rock-salt titanium(III) nitride, biaxially strained by +1.5% in the (001) plane
functional: PET-MAD-S 1.6 (machine-learned potential)
energy relative to the unstrained cell: 7.721 meV/atom
mean in-plane stress, positive in tension: 8.330 GPa

titanium disulphide (P6_3mc, hexagonal), under biaxial strain of +2.4% in the (0001) plane, other dimensions fixed
functional: r2SCAN+D3(BJ)
energy relative to the unstrained cell: 12.32 meV/atom
mean in-plane stress, positive in tension: 4.046 GPa

alpha-GeSe (Pnma), -0.5% biaxial strain in the (001) plane
functional: r2SCAN+rVV10
energy relative to the unstrained cell: 0.202 meV/atom
mean in-plane stress, positive in tension: -0.266 GPa

B4PAsSb2 (I-42m), +3% biaxial strain in the (001) plane, other dimensions held
functional: PBEsol
energy relative to the unstrained cell: 23.93 meV/atom
mean in-plane stress, positive in tension: 7.983 GPa

rock-salt BaTe (Fm-3m), +3% biaxial strain in the (110) plane
functional: rev-vdW-DF2
energy relative to the unstrained cell: 13.12 meV/atom
mean in-plane stress, positive in tension: 1.592 GPa

MgCd2Zn2O5 (R3m, rhombohedral), biaxially strained by +2% in the (10-10) plane
functional: r2SCAN+rVV10
energy relative to the unstrained cell: 5.405 meV/atom
mean in-plane stress, positive in tension: 3.280 GPa

Mg2Zn2S3Se (Pm), -1.6% uniaxial strain along [010]
functional: r²SCAN
energy relative to the unstrained cell: 1.296 meV/atom
uniaxial stress, positive in tension: -1.193 GPa

AlB2N3 (Imm2, orthorhombic), biaxially strained by -1% in the (010) plane
functional: PET-MAD-S 1.6+D3(BJ) (machine-learned potential)
energy relative to the unstrained cell: 3.195 meV/atom
mean in-plane stress, positive in tension: -7.363 GPa

In4GaPAs4 (R3m, rhombohedral), under biaxial strain of +4.5% in the (0001) plane, other dimensions fixed
functional: PBEsol
energy relative to the unstrained cell: 42.65 meV/atom
mean in-plane stress, positive in tension: 5.162 GPa

Zn2GaPN4 (I-4, tetragonal), biaxially strained by +1% in the (001) plane
functional: optPBE-vdW
energy relative to the unstrained cell: 1.546 meV/atom
mean in-plane stress, positive in tension: 2.286 GPa

RbSc2Cl7 (Cmmm, orthorhombic), biaxially strained by +1.5% in the (001) plane
functional: r2SCAN+D3(BJ)
energy relative to the unstrained cell: 3.696 meV/atom
mean in-plane stress, positive in tension: 1.466 GPa

Mg2Ge2PBi3 (C2, monoclinic), shear strain of +4.5% between the [001] and [010] directions
functional: r2SCAN+rVV10
energy relative to the unstrained cell: 3.376 meV/atom
shear stress: 0.828 GPa

Cd4S3Te (Cm, monoclinic), -0.5% axial strain in the [100] direction
functional: Stillinger-Weber (force field)
energy relative to the unstrained cell: 0.187 meV/atom
uniaxial stress, positive in tension: -0.458 GPa

Hg5SSeTe3 (R3m), -2% uniaxial strain along [0001]
functional: LDA
energy relative to the unstrained cell: 2.276 meV/atom
uniaxial stress, positive in tension: -1.165 GPa

CdZn2SeTe2 (P2), +1.2% uniaxial strain along [010]
functional: LDA
energy relative to the unstrained cell: 0.744 meV/atom
uniaxial stress, positive in tension: 0.805 GPa

ZnTiF6 (Fm-3m), +3% biaxial strain in the (001) plane
functional: MS-PBEl
energy relative to the unstrained cell: 12.72 meV/atom
mean in-plane stress, positive in tension: 4.408 GPa

HfTeSe (C2/m), +1.5% biaxial strain in the (100) plane
functional: r2SCAN+D3(BJ)
energy relative to the unstrained cell: 4.425 meV/atom
mean in-plane stress, positive in tension: 1.664 GPa

zinc monosulfide (P3m1, trigonal), under biaxial strain of -1.5% in the (10-10) plane, other dimensions fixed
functional: PBEsol
energy relative to the unstrained cell: 5.121 meV/atom
mean in-plane stress, positive in tension: -2.937 GPa

α-stannous sulfide, biaxially strained by +2% in the (100) plane
functional: PBEsol
remark: doubtful: it relaxed to a cell whose proportions differ from the given one's by over 8%
energy relative to the unstrained cell: 4.532 meV/atom
mean in-plane stress, positive in tension: 1.622 GPa

rock-salt PbSe (Fm-3m), +3% shear strain between [110] and [001]
functional: LDA
energy relative to the unstrained cell: 1.015 meV/atom
shear stress: 0.461 GPa

greenockite (cadmium monosulfide), biaxially strained by +1.5% in the (0001) plane
functional: PBEsol
energy relative to the unstrained cell: 3.093 meV/atom
mean in-plane stress, positive in tension: 1.397 GPa

Rh2O3(II)-type gallium sesquioxide, -2% axial strain in the [001] direction
functional: MACE-MPA-0 (machine-learned potential)
energy relative to the unstrained cell: 3.232 meV/atom
uniaxial stress, positive in tension: -5.417 GPa

berndtite (stannic sulfide) (P-3m1, trigonal), biaxially strained by -1.5% in the (0001) plane
functional: PET-MAD-S 1.6+D3(BJ) (machine-learned potential)
energy relative to the unstrained cell: 5.507 meV/atom
mean in-plane stress, positive in tension: -2.628 GPa

Ga4Te3Se (Pm), +4.5% shear strain between [100] and [010]
functional: PET-OMat-S+D3(BJ) (machine-learned potential)
energy relative to the unstrained cell: 4.660 meV/atom
shear stress: 1.187 GPa

Cu2SiS3 (Imm2, orthorhombic), biaxially strained by -0.75% in the (010) plane
functional: PBEsol+D3
energy relative to the unstrained cell: 1.022 meV/atom
mean in-plane stress, positive in tension: -1.290 GPa

MgCdZnO3 (P3m1, trigonal), biaxially strained by -1.5% in the (0001) plane
functional: PET-MAD-S 1.6 (machine-learned potential)
energy relative to the unstrained cell: 3.668 meV/atom
mean in-plane stress, positive in tension: -3.050 GPa

Sc3GaAlN5 (R3m, rhombohedral), +3% axial strain in the [0001] direction
functional: PBEsol
energy relative to the unstrained cell: 9.410 meV/atom
uniaxial stress, positive in tension: 7.900 GPa

zirconium orthogermanate (Cmmm, orthorhombic), biaxially strained by +1.5% in the (001) plane
functional: PBEsol
energy relative to the unstrained cell: 5.534 meV/atom
mean in-plane stress, positive in tension: 5.202 GPa

Ba2AuIn3 (Cm, monoclinic), biaxially strained by -1.5% in the (001) plane
functional: CHGNet 0.3.0 (machine-learned potential)
energy relative to the unstrained cell: 0.912 meV/atom
mean in-plane stress, positive in tension: -0.307 GPa

Fr5CuO2Po (P4/mmm), +1.5% uniaxial strain along [110]
functional: r2SCAN+rVV10
energy relative to the unstrained cell: 0.606 meV/atom
uniaxial stress, positive in tension: 0.314 GPa

Ba2HfS2Se2 (I4/mmm), -1.2% biaxial strain in the (001) plane
functional: rVV10+SOC
energy relative to the unstrained cell: 3.761 meV/atom
mean in-plane stress, positive in tension: -1.771 GPa

rhombohedral moly disulfide, +1% axial strain in the [1-100] direction
functional: r2SCAN+D3(BJ)
energy relative to the unstrained cell: 1.169 meV/atom
uniaxial stress, positive in tension: 2.096 GPa